DFT results

thallium(III) oxychloride (TlOCl) [Pmmn, orthorhombic]
functional: SG4
theoretical smallest valence-to-conduction band gap at the same k-point: 1.077 eV

Cs2SrCdCl6 [Fm-3m], +1.6% biaxial strain in the (110) plane
functional: DD-PBE0
theoretical smallest valence-to-conduction band gap at the same k-point: 7.349 eV

Mg₂CdO₃ [P3̄m1, trigonal], (101̄0)-plane biaxial strain: +0.8%
functional: revM11
theoretical smallest valence-to-conduction band gap at the same k-point: 9.553 eV

Sr₂BiSbO₆ [R3̄, rhombohedral], P = 2 GPa
functional: DFT-HSE06
theoretical smallest valence-to-conduction band gap at the same k-point: 4.151 eV

HgCd₃ZnTe₅ [R3m, rhombohedral]
functional: r2SCAN0
theoretical smallest valence-to-conduction band gap at the same k-point: 1.938 eV

H₅NCl₂ [Imm2, orthorhombic]
functional: rVV10
theoretical smallest valence-to-conduction band gap at the same k-point: 5.128 eV

CdZn3Se3Te [P3m1], on the lattice of MgZn3Se3Te
functional: DD-RSH-CAM
theoretical smallest valence-to-conduction band gap at the same k-point: 1.887 eV

AlBN₂ [P4̄m2, tetragonal], P = 7.5 GPa
functional: LAK
theoretical smallest valence-to-conduction band gap at the same k-point: 4.129 eV

Ga₃AlPAs₃ [R3m, rhombohedral], (112̄0) in-plane biaxial strain of +2.4%, no out-of-plane cell relaxation
functional: DFT-HSE06
theoretical smallest valence-to-conduction band gap at the same k-point: 1.348 eV
E(ε) − E(0): 14.41 meV atom⁻¹
mean in-plane stress σ_∥ (positive = tensile): 4.097 GPa

Ba₂LaTaO₆ [R3̄, rhombohedral]
functional: HSEsol
theoretical smallest valence-to-conduction band gap at the same k-point: 5.147 eV

TeAsI [P63mc]
functional: DFT-r2SCAN
theoretical smallest valence-to-conduction band gap at the same k-point: 1.261 eV

Rb₄H₂ClBr [P2/m, monoclinic], P = 6 GPa
functional: DFT-HSE06
theoretical smallest valence-to-conduction band gap at the same k-point: 4.813 eV